Computed values

optB86b-vdW on r²SCAN geometries run on VN (P-6m2, No. 187), Pd_i diffusion (remark: not checked against measurements) finished: migration barrier in all three dimensions = 1.08 eV, transition-state solution energy of Pd, highest saddle, vs. elemental bulk Pd = 14.01 eV, relative energy of the true interstitial configuration, referenced to the most stable configuration with the atom on a host site = 0.31 eV, Em for the direct interstitial mechanism, solute never residing on a host site = 1.72 eV
DFT (r2SCAN) run on AlN (P63mc, No. 186), interstitial magnesium at an undissociated basal-plane screw dislocation, Burgers vector 1/3⟨11-20⟩, line along ⟨11-20⟩, core structure: shuffle set, in the middle of a six-membered ring, one defect per 12.4 Å of line (remark: this method missed its lab check in Si; the core shifts or is rebuilt, so it depends on the defects' spacing) finished: binding energy to the dislocation (positive = attractive) at a Fermi level 0.28 eV above the VBM = 1.51 eV, binding energy to the dislocation (positive = attractive) at a Fermi level 4.6 eV above the VBM = 6.22 eV
DFT (r2SCAN) run on H interstitial near the SiO2/4H-SiC(1-100) interface, 1.7 Å from interface 1 in a-SiO2, bonded to 1 O for q = +1 and to 1 O for q = -1 (remark: one site in one model; its rebonding leaves an atom further out short of a bond; involves a charge that breaks a bond of the interface's own; the H stays a proton, with its electrons on the stack's own atoms; the same calculation in HSE06 missed its lab check) finished: Hubbard U of the defect level, U_eff, with q = 0 as the middle charge state = 1.19 eV
rev-vdW-DF2 run on α-cristobalite SiO2(101) slab bearing 4.9 single silanols (≡Si-OH) per square nanometer of surface, band of the Si-O stretch of OH bonded to Si (mixed with the bend of OH bonded to Si; motion of the slab's own bonds; the lower in wavenumber of 2 such; 2 modes per cell) at the reacting site before the step B-O-H* + Hf(NMe2)4 → B-O-Hf(NMe2)3* + HNMe2 (earlier: BCl3 binds at O-H and loses Cl as HCl, then H2O replaces the grafted group's Cl with OH, releasing HCl (twice)), cell covering 1.6 square nanometres (remark: not checked against measurements) finished: IR band intensity per simulation cell (electric field along the surface normal) = 150 km/mol
optB88-vdW//rev-vdW-DF2 run on reaction SiH3Cl* → SiH2Cl* + H* on Si-terminated PtSi(011) (axes b < a < c) precovered with 4.4 PF3 per nm², 1.58 nm² of surface per periodic cell (remark: the same calculation in rev-vdW-DF2 missed its lab check on clean surfaces' barriers; the layer rearranges into a lower form than its reference; the layer has a lower arrangement that the search missed; counts from the reactant's rearranged layer; the search may have missed a lower arrangement of the layer) finished: forward activation barrier from the adsorbed reactant = 0.17 eV
rev-vdW-DF2 run on 4H-SiC(0001) slab whose top Si atoms each carry one OH, ordered monolayer of the silanetriol C11H27NO3Si (O-H* + R-Si(OH)3 → O-Si(OH)2R* + H2O, R = 11-aminoundecyl), 3.49 molecules/nm², 2 per cell (remark: this kind of calculation missed its lab check; on the hexagonally stacked one of this polytype's two terraces; the silanes aren't cross-linked) finished: adlayer thickness from the outermost atom of the uncoated surface to that of the adsorbates, disregarding hydrogen = 11.8 Å
r²SCAN+rVV10 run on strontium and tungsten co-doped tetragonal-phase HfO2 (P42/nmc), at 3.12% and 3.12% of cation sites, respectively, zero stress, one Hf30SrWO64 special quasirandom structure (SQS) (remark: the tetragonal cell is distorted, and is tetragonal only on average) finished: density ρ = 10.323 g/cm3, effective polar phonon frequency = 204 cm⁻¹
hybrid DFT (HSE06) run on C (Fd-3m), Mg on C's site next to a vacancy of C, charge -3, spin 1/2, about Ci symmetry, nucleus: C with 3 C at 1.49 to 1.51 Å and 1 Mg at 2.07 Å, with the most spin, mean of 2 alike finished: ¹³C Fermi contact term a = 85.5 MHz, dipolar part of the ¹³C hyperfine interaction, (A∥ − A_iso)/2 = 24.2 MHz, net unpaired spin inside the atomic Voronoi polyhedron = 0.210 electrons, s-orbital spin population in the atom's PAW sphere = 0.016 electrons, atomic p spin population ρp (PAW sphere) = 0.132 electrons
LAK on r²SCAN geometries run on amorphous indium gallium zinc oxide with an atomic ratio of In:Ga:Zn = 2:1:1, Zn atom (bonded to 4 O at 1.87 to 2.32 Å), defect-free, melt-quenched sample 8 (remark: such values missed their lab check; a learned potential made the glass; the sign means little, as η is near 1) finished: QCC C_Q for Zn-67 = 37.0 MHz
transition-state theory with Eckart tunneling on ωB97M-V//ωB97X-D3(BJ) run on metathesis reaction TaH(CH3)2Cl2 + SiH4 → TaH2(CH3)Cl2 + SiH3CH3 in the gas phase (remark: not checked against measurements) finished: log10 P_rxn (per collision, T = 100 °C, high-pressure limit) = -18.8, log10 P_rxn (per collision, T = 200 °C, high-pressure limit) = -15.9, log10 P_rxn (per collision, T = 300 °C, high-pressure limit) = -14.0, log10 P_rxn (per collision, T = 400 °C, high-pressure limit) = -12.7
rev-vdW-DF2 run on bare Ti(0001) surface, ordered monolayer of the amine C4H11N (R-NH2 → RNH2*, R = butyl), 3.85 molecules/nm², 2 per cell (remark: not checked against measurements; r2SCAN+rVV10's magnetism here may be an artefact) finished: substrate work function before coating = 4.58 eV
DD-PBE0 run on substitutional N on the O site in amorphous Ga-Zn-O (Ga:Zn = 1:1), at the oxygen site bound to gallium at 1.85 and 1.89 Å and to zinc at 2.12 and 2.25 Å prior to defect formation (remark: a learned potential made the glass; not checked against measurements, and a related check on crystals missed; a single hole may be bound too weakly; one site in one model) finished: (+/0) level's depth below the conduction band minimum = 2.39 eV, (0/-) level's depth below the conduction band minimum = 1.86 eV, (+/0) level relative to the valence band maximum = 1.70 eV, (0/-) level relative to the valence band maximum = 2.24 eV